Simulation summary

| Formula | Symmetry | System | Method | Remark | Result |
|---|---|---|---|---|---|
| TlCu4S3 | No. 123 | structure optimized with r2SCAN | HSE06 | - | ballistic conductance per unit area across the (001) plane 0.116 ×10¹⁵ S/m²; ballistic conductance per unit area across the (100) plane 0.322 ×10¹⁵ S/m²; ballistic conductance per unit area across the (110) plane 0.291 ×10¹⁵ S/m²; ballistic conductance per unit area across the (101) plane 0.302 ×10¹⁵ S/m²; ballistic conductance per unit area across the (111) plane 0.282 ×10¹⁵ S/m² |
| the reaction CH3C(O)2CHC(CH2)O* + O* → CH3C(O)2CHC(CH)O* + OH* on Ru(10-11) | - | - | harmonic transition-state theory on rev-vdW-DF2 | this method missed its lab check on barriers; close to its periodic image, so may depend on the cell's size | log10 of the forward reaction rate per site in s⁻¹ at unit coverages and 200 °C -2.6; log10 of the forward reaction rate per site in s⁻¹ at unit coverages and 300 °C 0.1; log10 of the forward reaction rate per site in s⁻¹ at unit coverages and 400 °C 2.0; log₁₀(k_−1/s⁻¹), reverse step, per site with θ = 1 for each reacting adsorbate, T = 300 °C 5.2 |
| C54-titanium disilicide | - | diffusion of titanium-site manganese via titanium vacancies, path: the lowest for long-range travel along one line | RPBE | not checked against measurements | E_m 3.82 eV |
| bare Ta(110) vs. a-SiO2 (4.1 OH/nm²) | - | initial uptake of MoCl5 with no inhibitor, partial pressure of the precursor: 10 Pa | transition-state theory on rev-vdW-DF2//r2SCAN+rVV10 (no better than guessing on published processes) | this method missed its lab check on sticking probabilities; first steps on ideal surfaces, not a film's selectivity; one patch of a glass that a learned potential made; the slab has a lower form; this approach missed its lab check on selectivity; uptake on SiO2 may be too low; uptake on Ta(110) may be too high | base-10 logarithm of the uptake rate on Ta(110) relative to SiO2 at 250 °C 2.0; base-10 logarithm of the uptake rate on Ta(110) relative to SiO2 at 400 °C 2.5; base-10 logarithm of the uptake rate on Ta(110) relative to SiO2 at 550 °C 2.8 |
| monoclinic HfO2(-111) hydroxylated to 2.3 bridged and 2.3 terminal OH groups/nm² | - | surface Hf atom (bonded to 6 O, and to Cl of the adsorbate; 1.6 Å below the adsorbate-free surface's top heavy atom; one of 2 alike) beside the adsorbed product of the step O-H* + TiCl4 → O-TiCl3* + HCl, adsorbed at an areal density of 0.76/nm² | r2SCAN+rVV10 | the product may have lower forms | smallest bonded Hf–O distance 2.00 Å; Hf-O bond length (max) 2.26 Å; substrate–adsorbate bond distance d(Hf–Cl) 2.66 Å |
| a-Al2O3 with a surface OH coverage of 7.2 per nm² | - | reaction [C6H6N]* + MoOCl4 → Cl* + [C6H6N]MoOCl3 at a full inhibitor layer of aniline (bound by aniline + OH* → C6H6N* + H2O; 4.5 per nm²), A = 1.11 nm² per cell | optB88-vdW//r2SCAN+rVV10 | not checked against measurements; in the adsorbed product the ligand only bridges to the surface; one patch of a glass that a learned potential made; the slab has a lower form | ΔE, separated reactants → adsorbed products 2.38 eV |
| a single Ag adatom on Ag(111) | - | unreacted with the surface | r2SCAN+rVV10 | this method missed its lab check | adatom binding energy E_b, free-atom reference (positive = bound) 2.40 eV |
| 4H-SiC(0001) with a monolayer of H (one on each outermost Si atom) | - | etch step (*C)2SiF2 + HF(g) + H2O(g) → (*C)SiF3 + *CH + H2O(g) (HF breaking the Si-C back bond, with H2O as the proton's relay; once the site has reacted with 1 HF), simulation cell of 0.98 nm² | HSE06-D3(BJ)//r2SCAN+rVV10 | not checked against measurements; on the hexagonally stacked one of this polytype's two terraces; other bonds change too | energy of the separated products relative to the separated reactants -0.78 eV; ΔE (separated reactants → adsorbed products) -0.93 eV; desorption energy of the gas-phase product 0.15 eV |
| Al2O3 on Ga-terminated GaAs(001) | - | Ga atom (bonded to 2 O at 1.85 to 1.95 Å and 2 As at 2.46 to 2.48 Å; 0.5 Å into the GaAs from the interface) in a stack | PBEsol ΔSCF on HSE06 geometries | atoms' shifts narrowly missed their lab check; one small model of the interface | Ga 2p core-electron binding energy shift (ΔCEBE), with the GaAs interior average set to zero 0.32 eV; initial-state Ga 2p CLS (vs. GaAs interior average) -0.31 eV; total minus initial-state Ga 2p core-level shift (both relative to the mean line inside the GaAs) 0.63 eV |
| reaction cyclo[C(C)CCHCHCH]* → CCHCHCHCC* on Al/Ni-terminated NiAl(110) | - | - | harmonic transition-state theory on r2SCAN+rVV10//rev-vdW-DF2 | the same calculation in rev-vdW-DF2 missed its lab check on barriers | log10 k_fwd (s⁻¹) at 200 °C 7.5; log10 k_fwd (s⁻¹) at 300 °C 8.6; log10 k_fwd (s⁻¹) at 400 °C 9.4; log10(k_−1/s⁻¹), reverse step, T = 300 °C 8.0 |
| a-InGaZnO4 | - | O atom (bonded to 2 In and 1 Ga at 1.84 to 2.12 Å), quenched structure 8, no defects | r²SCAN | such values missed their lab check; a learned potential made the glass | ¹⁷O QCC (C_Q) 5.41 MHz; EFG tensor asymmetry 0.23 |
| interstitial H near the interface of SiO2 on Si(001) under 1.5% biaxial compression | - | 5.7 Å into the amorphous SiO2 from interface 1, bonded to 1 O at charge +1, bonded to 1 Si at charge -1, Fermi level at the VBM of Si, against H2 molecules | r²SCAN | one site in one model; not checked against measurements | E^f (q = +1) 1.22 eV; E^f (q = 0) 2.39 eV; E^f (q = -1) 2.36 eV |
| bixbyite yttrium oxide | - | oxygen–oxygen complex (O_i–O_i), charge-state-specific ground-state geometry | DD-r2SCAN | not checked against measurements | lowest eigenvalue of the elastic dipole tensor in charge state -2, with the Fermi level at the VBM (positive for lattice expansion) 12.6 eV; intermediate principal component of the defect elastic dipole in charge state -2, Fermi energy at the valence-band maximum, positive for a defect that expands the host 16.9 eV; largest eigenvalue of the defect force-dipole tensor at charge -2, with the Fermi level at the valence band edge (positive when the defect expands the lattice) 22.5 eV |
| isolated neutral Sc–Cu atom pair | - | lowest state found, referenced to the free atoms | scalar-relativistic MP2 | not checked against measurements | interatomic potential energy U(r) at r = 0.2 Å 11237.9 eV; interatomic potential energy U(r) at r = 0.3 Å 4396.5 eV; interatomic potential energy U(r) at r = 0.35 Å 2977.4 eV; interatomic potential energy U(r) at r = 0.4 Å 2111.9 eV; interatomic potential energy U(r) at r = 0.45 Å 1543.1 eV; interatomic potential energy U(r) at r = 0.5 Å 1102.1 eV |
| clean Ru(0001) vs. a-Si3N4 bearing 4.3 NH2/nm² and 4.3 NH/nm² | - | initial uptake of bis(ethylcyclopentadienyl)ruthenium after the inhibitor hexamethyldisilazane (100 Pa; a full layer wherever it stays), partial pressure of the precursor: 10 Pa | transition-state theory on rev-vdW-DF2//r2SCAN+rVV10 (no better than guessing on published processes) | this method missed its lab check on sticking probabilities; first steps on ideal surfaces, not a film's selectivity; one patch of a glass that a learned potential made; the slab has a lower form; this approach missed its lab check on selectivity; uptake on Ru(0001) is rough; uptake on Si3N4 is rough | base-10 logarithm of the uptake rate on Ru(0001) relative to Si3N4 at 150 °C 15.8; base-10 logarithm of the uptake rate on Ru(0001) relative to Si3N4 at 250 °C 12.7; base-10 logarithm of the uptake rate on Ru(0001) relative to Si3N4 at 350 °C 10.7 |
| gas-phase dissociative electron attachment e⁻ + ScH(OMe)2 → Sc(OMe)2⁻ + H | - | - | r2SCAN-D4//ωB97X-D3(BJ) | not checked against measurements | E_th (thermochemical, 0 K) 2.47 eV |
| gaseous Ir(NMe2)2⁺ | - | triplet, cation of: bis(dimethylamido)iridium | B2GP-PLYP-D3(BJ)//ωB97X-D3(BJ) | the singlet is spin-contaminated, so the true gap is probably about twice this; a ground state's spin is unsure | singlet–triplet splitting ΔE_ST (singlet minus triplet, no ZPE) 0.22 eV |
| Cu at the Pd site of monolayer PdSe2 in the pentagonal phase (free-standing) | - | - | dielectric-dependent range-separated hybrid r2SCAN | such values missed their lab check | (0/+) defect level above the top of the valence band 0.62 eV; (0/+) defect level below the bottom of the conduction band 2.18 eV; position of the +1/0 defect transition level relative to E_vac -5.68 eV; (−/0) defect level above the top of the valence band 2.34 eV; (−/0) defect level below the bottom of the conduction band 0.47 eV; position of the 0/-1 defect transition level relative to E_vac -3.96 eV |
| the reaction MoCp2Cl2* + Si(CH3)3* → MoCp2Cl* + SiCl(CH3)3* on Mo(110) | - | - | harmonic transition-state theory on RPBE//rev-vdW-DF2 | the barrier may be far too high, as the path may not begin at the reactant's lowest pose | log10 of the forward reaction rate per site in s⁻¹ at unit coverages and 200 °C -13.2; log10 of the forward reaction rate per site in s⁻¹ at unit coverages and 300 °C -8.5; log10 of the forward reaction rate per site in s⁻¹ at unit coverages and 400 °C -5.3; log₁₀(k_−1/s⁻¹), reverse step, per site with θ = 1 for each reacting adsorbate, T = 300 °C -22.8 |
| gas-phase reaction TiCl3(OiPr) → TiCl3(OH) + propene | - | - | CCSD(T)//PBE0-D3(BJ) | not checked against measurements | heat of reaction at 298 K (ΔH, negative if exothermic) 93.7 kJ mol⁻¹ |
| cyclo-[CCCHCHCHCH] on Al-terminated Al3Ti(110) | - | - | RPBE//rev-vdW-DF2 | the same calculation in rev-vdW-DF2 missed its lab check | formation energy referenced to gas-phase CH4 and H2 8.48 eV |
| biaxially strained (+1.5%) clean Ge(001)-(2×1) | - | reaction GeH4(g) → GeH3* + H* (dissociative adsorption) at the two atoms of one dimer (bare Ge and bare Ge), A = 2.64 nm² per surface cell | transition-state theory on HSE06-D3(BJ)//r2SCAN+rVV10 | r2SCAN+rVV10 missed its lab check on barriers | log10 r (r in s⁻¹ per free site), from the gas phase at 1 Torr and 300 °C 1.1; log10 r (r in s⁻¹ per free site), from the gas phase at 1 Torr and 400 °C 1.4; log10 r (r in s⁻¹ per free site), from the gas phase at 1 Torr and 500 °C 1.6; log10 k_ads→TS (k in s⁻¹) at 300 °C 6.6; log10 k_ads→TS (k in s⁻¹) at 400 °C 7.5; log10 k_ads→TS (k in s⁻¹) at 500 °C 8.1 |
| Os2Al3 | No. 139 | osmium interstitial | RPBE | the same calculation in r2SCAN missed its lab check on diffusion in compounds; its lowest form is Os on Al's site plus Al interstitial; a lower path may exist; uses lower magnetic states in which it wasn't relaxed | activation energy for c-axis migration, measured from the lowest-lying metastable configuration on the path 0.63 eV; E_TS for migration along [001], with the unreconstructed defect as the energy zero 0.70 eV |
| the reaction SiC* → C* + Si* on Ni-terminated δ-Ni2Si(100) (axes b < a < c) | - | - | harmonic transition-state theory on r2SCAN+rVV10//rev-vdW-DF2 | the same calculation in rev-vdW-DF2 missed its lab check on barriers; the surface itself rearranges | log10 k_fwd (s⁻¹) at 200 °C 9.5; log10 k_fwd (s⁻¹) at 300 °C 10.0; log10 k_fwd (s⁻¹) at 400 °C 10.4; log₁₀(k_−1/s⁻¹), reverse step, per site with θ = 1 for each reacting adsorbate, T = 300 °C 9.8 |
| aqueous Si(OSiH3)2F-OSiH3 + NH3 reaction (Si–O cleavage, SiO2 cluster model) | - | with 3 extra explicit water molecules and 1 M etchant, via an associative route | ωB97M-V/C-PCM//B3LYP-D4 | this method missed its lab check | ΔG(separated reactants → adduct IM3) at 25 °C 68.3 kJ mol⁻¹; Gibbs free energy of the fourth intermediate (adduct) relative to the separated reactants at 25 °C 68.3 kJ mol⁻¹; ΔG of the product complex vs. separated reactants (25 °C) 40.2 kJ mol⁻¹ |
| Hf0.5Zr0.5O2 with the monoclinic P21/c structure and 12.5% cationic substitution by Ti | - | in-plane lattice fixed to the polar phase's (001) plane at 0% biaxial strain, most stable orientation of this phase, one Hf14Zr14Ti4O64 special quasirandom structure | r2SCAN+rVV10 | - | volume/cation 33.77 Å³; average in-plane normal stress, (σ_1 + σ_2)/2, tension positive 0.1 GPa |
| initially bare In2O3(111) slab in the bixbyite structure with 0.6 O/nm² removed and 2 F added in place of each | - | surface area of 1.78 nm² per cell | r2SCAN+rVV10 | - | change in vacuum level on surface modification, aligned to the potential in the slab interior 0.13 eV |
| cyclo-CH2CH2CHCHCH adsorption structure on W(110) | - | - | rev-vdW-DF2 | - | q_ads (Bader) -0.95 e; work-function difference between the surface with and without the adsorbate, one adsorbate per 1.14 nm² -0.79 eV; maximum harmonic vibrational wavenumber of the adsorbate 3029 cm^-1 |
| cerium-alloyed rutile TiO2 containing 4 Ce in place of Ti per 8 formula units | - | single SQS, zero stress, space group P1 | r2SCAN+rVV10 | not checked against measurements; the rutile cell is partly reconstructed | average distance from Ti to its bonded neighbors 1.904 Å; shortest Ti–X bond (X = any bonded atom) 1.735 Å; CN_eff(Ti) 4.8; maximum displacement d_max of Ti from its ideal site 0.50 Å; average distance from Ce to its bonded neighbors 2.273 Å; shortest Ce–X bond (X = any bonded atom) 2.117 Å |
| amorphous In-Ga-Zn oxide (In:Ga:Zn = 1:3:2) | - | Ga atom (bonded to 4 O; 2.63 Å from the defect) at an O vacancy holding one H (charge -1; as H on metal; the missing O was bonded to 1 In and 3 Ga; nearest metals Ga at 1.8 Å, Ga at 2.2 Å, In at 2.2 Å, Ga at 2.4 Å and Ga at 3.0 Å) | HSE06 on r2SCAN geometries | such values missed their lab check; a learned potential made the glass; metals trap two of the electrons, and in HSE06 such forms are almost never as stable as charge +1; includes a lasting rearrangement of the glass | gallium-71 quadrupolar coupling C_Q 14.9 MHz |
| amorphous InGaZnO_x (In/Ga/Zn molar ratio 1/3/6) | - | Ga atom (neighbours O at 1.84, 1.87 and 1.91 Å; H at 1.57 Å; nearest metal Ga at 2.98 Å; 1.57 Å from the defect) at interstitial H (charge -1; as H on metal; nearest metals Ga at 1.6 Å, In at 2.4 Å, Zn at 2.9 Å, Ga at 2.9 Å and Ga at 3.0 Å) | r²SCAN | such values missed their lab check; a learned potential made the glass; usually not the lowest form at this charge | gallium-71 quadrupolar coupling C_Q 19.4 MHz; EFG tensor asymmetry 0.72 |
| α-cristobalite SiO2(101) with a single-silanol density of 4.9 nm⁻² | - | band of the Hf-O stretch of OH bonded to Hf (mixed with the motion of the slab's own bonds; the highest in wavenumber of 3 such; one mode per cell) at the reacting site before the step Hf-O-H* + HfCl4 → Hf-O-HfCl3* + HCl (earlier: HfCl4 binds at O-H and loses Cl as HCl, then H2O replaces the grafted group's Cl with OH, releasing HCl (three times)), in-plane cell area of 1.6 nm² | PBEsol | such values missed their lab check in r2SCAN+rVV10; less sure, as it couples to atoms that were held | harmonic vibrational wavenumber ν̃ 699 cm^-1 |